First-principles data

r²SCAN run on Sr3Sn12P2Se13 (P1), distant pair finished: minimum distance between the two phosphorus atoms = 6.071 Å